Computed values

| compound | theory | remark | result |
|---|---|---|---|
| I-42d ZnSiAs2(110) on I-42d AgAlS2(110), fit 2 | r2SCAN+rVV10 | - | work of separation W_sep 0.72 J/m²; minimum distance across the interface 2.17 Å; interface dipole potential step -0.40 eV |
| hexagonal Ti₃AlC₂(0001) on a monoclinic ZrSe₃(001) substrate | r2SCAN+rVV10 | this method failed a lab check: work of separation | ideal work of separation 3.27 J/m² |